r2SCAN+rVV10//rev-vdW-DF2 gives CH₃OH(ads) on C₂H₅-precovered Ru(101̄5) with a C₂H₅ areal density of 5.9 × 10^14 cm⁻² (1.35 nm² cell) (remark: the same calculation in rev-vdW-DF2 missed its lab check on clean surfaces; the layer has a lower arrangement that the search missed; the search may have missed a lower arrangement of the layer) an adsorption energy (negative if bound) of -0.72 eV and a change in adsorption energy from the clean surface (positive if weaker) of 0.48 eV.
r2SCAN+rVV10 gives the band of the antisymmetric C-H stretch of CH3 bonded to N (the higher in wavenumber of 2 such; 2 modes per cell) at the reacting site before the step O-Hf(C5H5)(NMe2)(OH)* + H2O → O-Hf(C5H5)(OH)2* + HNMe2 (earlier: HfCp(NMe2)3 binds at O-H and loses NMe2 as HNMe2, then H2O replaces the grafted group's NMe2 with OH, releasing HNMe2) on α-cristobalite SiO2(101) with 4.9 single silanols per nm² (1.6 nm² cell) (remark: such values missed their lab check in r2SCAN+rVV10) a harmonic wavenumber (intensity-weighted mean) of 3088 cm-1, an anharmonic wavenumber (Morse estimate) of 2956 cm-1 and a harmonic wavenumber with D in place of H of 2285 cm-1.
r2SCAN+rVV10 predicts that a Hf atom (in C16H41HfN4; bonded to 4 N, and to O of the surface) of reacted Hf(NEt2)4 (turned into C16H41HfN4 (with H from the slab, on O)) on dimerized Si(100) (2×1) fully covered by OH/H pairs, one per dimer, with the OH groups in line along one side of the row (coverage 0.42 per nm²) (remark: the surface is metastable, as it has a lower form; other products may be lower) has a shortest bond length Hf-N of 2.03 Å, a longest bond length Hf-N of 2.43 Å, a bond length Hf-O (to the surface) of 2.08 Å and a height above the adsorbate-free surface's top heavy atom of 2.2 Å.
RPBE//rev-vdW-DF2 gives CCCC(C)O adsorbed on Al/Cu-terminated η2-CuAl(001) (axes b < c < a) (remark: the same calculation in rev-vdW-DF2 missed its lab check; the surface itself rearranges) a formation energy (against CH4(g), H2O(g) and H2(g)) of 10.53 eV.
r2SCAN ΔSCF gives a Zn atom (with a share of the trapped electrons; neighbours O at 1.92 and 2.15 Å; nearest metal Zn at 2.45 Å; 2.73 Å from the defect) at interstitial H (charge -1; as a hydroxyl; nearest metals Ga at 2.4 Å, Zn at 2.6 Å, Zn at 2.7 Å, Zn at 2.8 Å and Zn at 2.8 Å) in a-Ga-Zn-O (cation ratio Ga:Zn = 1:5) (remark: not checked against measurements; a learned potential made the glass; metals trap two of the electrons, and in HSE06 such forms are almost never as stable as charge +1; includes a lasting rearrangement of the glass; without the cell's charged background, about 0.2 eV higher per unit of positive charge) a core-level Zn 2p binding-energy shift (relative to its element's mean in the defect-free film) of 0.10 eV.
ωB97X-D3(BJ) predicts that the reactant complex of the gas-phase abstraction Sc(Me-amd)3 + CH3 → Sc(CH3NC(CH3)NCH2)(Me-amd)2 + CH4 (doublet; Me-amd: N,N'-dimethylacetamidinate) has a C-H distance (bond that the reaction breaks) of 1.11 Å, a C-H Mayer bond order (bond that the reaction breaks) of 0.94, a C-H distance (bond that the reaction forms) of 3.00 Å and a C-H Mayer bond order (bond that the reaction forms) of 0.00.
r2SCAN+rVV10 predicts that N₂H₄ adsorbed on Cl-terminated Ge(100)-(2×1) with one Cl per dimer atom (coverage 0.78 per nm², intact) has a shortest bond from adsorbate N to surface Ge of 2.08 Å, a shortest hydrogen bond (N-H···Cl, from the adsorbate's H to the acceptor) of 2.33 Å, a largest change in N-H bond length on adsorption of 0.015 Å and a largest change in N-N bond length on adsorption of 0.002 Å.
r2SCAN+rVV10 gives one Ar atom in Sc₂O₃ glass (at one cell's lowest site, centred 0.81 Å from the nearest atom of the undisturbed glass, closest contact Ar to O 2.64 Å) (remark: not checked against measurements; a learned potential made the glass; bonds of the glass change) a solution energy (from the free gas, negative if bound) of 2.10 eV and a zero-point correction to the solution energy of 0.04 eV.
ωB97M-V//ωB97X-D3(BJ) predicts that the gas-phase dissociation SiF3(hmds)⁺ → SiF2(hmds)⁺ (rearranged) + F (hmds: bis(trimethylsilyl)amido) (remark: not checked against measurements) has a dissociation energy at 0 K of 3.31 eV.
LAK on r2SCAN geometries predicts that α-Ga₂O₃ (R-3c) containing 1.3×10²¹ cm⁻³ substitutional Zr on Ga sites (3.12% site fraction) (periodic array of neutral dopants, at the undoped r2SCAN lattice, no spin-orbit coupling) (remark: not checked against measurements) has a Fermi level above the conduction band edge (undoped host with as many electrons in jellium) of 1.261 eV.
HSE06 on r2SCAN geometries gives a Zn atom (bonded to 5 O; 2.85 Å from the defect) at interstitial H (charge +1; as a hydroxyl; nearest metals Ga at 2.2 Å, Zn at 2.3 Å, Zn at 2.3 Å, Zn at 2.7 Å and Zn at 2.8 Å) in non-crystalline In–Ga–Zn oxide with [In]:[Ga]:[Zn] = 1:3:6 (remark: such values missed their lab check; a learned potential made the glass; includes a lasting rearrangement of the glass) a quadrupole coupling C_Q of ⁶⁷Zn of 20.4 MHz.
transition-state theory on r2SCAN+rVV10 predicts that a lone Zr ad-atom directly on MgO(100), with no layer in between (remark: this method missed its lab check on barriers; assumes that the spin changes freely along the path; functionals disagree on its spin) has a rate per path of hopping in the easiest direction (25 °C) of 22 s⁻¹, a rate per path of hopping in the easiest direction (100 °C) of 3500 s⁻¹, a rate per path of hopping in the easiest direction (250 °C) of 1.2e+06 s⁻¹ and a rate per path of hopping in the easiest direction (400 °C) of 2.9e+07 s⁻¹.
r2SCAN+rVV10 gives a shorted capacitor of tetragonal (P42/nmc) Hf0.5Zr0.5O2 (100) between RuAl(110) electrodes (8 cation planes thick, ordered alloy, clamped to the polar phase's lattice, pseudocubic indices, fourfold axis in the plane along the polar phase's long axis, CsCl-type RuAl strained to fit the film, abrupt single-domain model, planes counted from an interface, mean of both sides) (remark: not checked against measurements) a mean cation Bader charge in cation plane 1 of 2.41 e, a mean cation Bader charge in cation plane 2 of 2.66 e, a mean cation Bader charge in cation plane 3 of 2.67 e and a mean cation Bader charge in cation plane 4 of 2.67 e.
r2SCAN gives an O atom (neighbours Ga at 1.89 Å (which has 4 O), Ga at 1.99 Å (5 O), In at 2.20 Å (6 O), In at 2.31 Å (7 O); 2.47 Å from the defect) at interstitial H (charge -1; as H on metal; nearest metals Ga at 1.7 Å, In at 2.0 Å, Ga at 2.6 Å, In at 3.6 Å and Ga at 3.7 Å) in a-In-Ga-O (cation ratio In:Ga = 3:1) (remark: not checked against measurements; a learned potential made the glass; usually not the lowest form at this charge; without the cell's charged background, about 0.2 eV higher per unit of positive charge; with the core hole its sign may differ) an initial-state O 1s binding-energy shift (relative to its element's mean in the defect-free film) of -0.18 eV and an initial-state O 1s binding-energy shift (relative to the same atom without the defect) of -0.28 eV.
r2SCAN+rVV10 gives the reaction HfH2* + F* + H2(g) → HfH3* + HF(g) at the added Hf atom (originally bonded to 6 F) on (100) HfF₄ with one additional HfF₄ unit (1.52 nm² cell) (remark: not checked against measurements) a reaction energy of the ligand's uptake of 2.06 eV.
HSE06 predicts that Si on Al's site next to Zr on Al's site in wurtzite AlN (space group P63mc) (charge +1, spin 1/2, about C1 symmetry, nucleus: Al with 4 N at 1.87 to 1.92 Å, 2.99 Å from the atom with the most spin) (remark: the isotropic part lacks core polarization) has an isotropic ²⁷Al hyperfine coupling a of 24.4 MHz and an axial ²⁷Al hyperfine coupling b (A∥ = a + 2b) of -0.35 MHz.